Formula; Symmetry; Functional; Result
K2TlYF6; No. 146; r2SCAN; "mean Bader basin volume (K) 20.5 Å³; mean Bader basin volume (Tl) 31.6 Å³; mean Bader basin volume (Y) 12.6 Å³; mean Bader basin volume (F) 18.7 Å³"
CuAmOS; No. 129; r2SCAN; "mean Bader basin volume (Cu) 12.2 Å³; mean Bader basin volume (Am) 18.1 Å³; mean Bader basin volume (O) 11.6 Å³; mean Bader basin volume (S) 21.5 Å³"